First-principles data

When an ordered monolayer of the alcohol C8H18O (R-OH → RO* + H*, R = octyl, H* on a surface anion) on bare (110)-oriented RuO2 surface is calculated with rev-vdW-DF2 (remark: not checked against measurements; r2SCAN+rVV10's magnetism here may be an artefact; a small difference, which magnifies errors; at one density or more, protons moved, so the layer isn't quite the equation's product; at one density or more, without spin, though the layer may be magnetic), the reaction energy per additional molecule as coverage goes from 3.40 to 5.10 nm⁻² (negative if favourable) is -1.5 eV.
When an ordered monolayer of the thiol C6H6S (R-SH → RS* + H*, R = phenyl, H* on a surface anion) on pristine (110) surface of rutile SnO2 is calculated with rev-vdW-DF2 (remark: not checked against measurements; sensitive to the slab's thickness; a small difference, which magnifies errors), the reaction energy per additional molecule as coverage goes from 2.33 to 3.11 nm⁻² (negative if favourable) is -1.2 eV and the reaction energy per additional molecule as coverage goes from 3.11 to 4.66 nm⁻² (negative if favourable) is -0.5 eV.
We ran BEEF-vdW on rev-vdW-DF2 geometries on an ordered monolayer of the phosphonic acid C7H9O3P (R-PO(OH)2 → RPO3H* + H*, R = benzyl, H* on a surface anion) on adsorbate-free monoclinic ZrO2(-111) surface (remark: not checked against measurements; a small difference, which magnifies errors; at one density or more, a proton has passed between the heads, so the equation gives their average form; at one density or more, protons moved, so the layer isn't quite the equation's product) and found that its reaction energy per additional molecule as coverage goes from 2.25 to 4.51 nm⁻² (negative if favourable) is -1.1 eV.
When an ordered monolayer of the amine C4H11N (R-NH2 → RNH2*, R = butyl) on clean Ta(110) is calculated with optB88-vdW on rev-vdW-DF2 geometries (remark: not checked against measurements; a small difference, which magnifies errors), the reaction energy per additional molecule as coverage goes from 3.72 to 4.35 nm⁻² (negative if favourable) is -1.3 eV and the reaction energy per additional molecule as coverage goes from 4.35 to 5.21 nm⁻² (negative if favourable) is -0.9 eV.